crystal & case & method & remark & density of states within about 0.2 eV of the Fermi level [states/eV per atom] \\
\hline
SrPt$_{2}$ZnGe & slab cut parallel to the (100) plane, thickness t ≈ 9 Å (ordered-cell indices), Ni substitution at the outermost Pt sites & HSE12s & doubtful & 0.357 \\